Simulation summary

r²SCAN gives Fe2Al3 (I4/mmm) an a-axis lattice constant of 2.917 Å and a cell parameter along the c axis of 14.21 Å.
HSE06+D3 predicts that PtS2Cl2 (C2/m) has an a-axis lattice constant of 13.84 Å, a unit-cell parameter b of 3.584 Å, a cell parameter along the c axis of 4.314 Å, a mass per unit volume of 5.185 g cm⁻³, an average nearest-neighbor distance ⟨dNN⟩ of 2.212 Å and a β angle of the conventional unit cell of 98.72 °.
r²SCAN gives a manganese substitutional on iron in NiFe2W (P4/mmm, tetragonal) (substituted fraction x = 1/16) an a-axis lattice constant of 3.607 Å, a cell parameter along the c axis of 3.655 Å, a ⟨dNN⟩ (dopant site, 12-fold coordination) of 2.570 Å and a volume change per atom of 0.274 %.
r²SCAN predicts that In2AgMnTe4 (I-42m, tetragonal) has an a-axis lattice constant of 6.626 Å and a cell parameter along the c axis of 12.65 Å.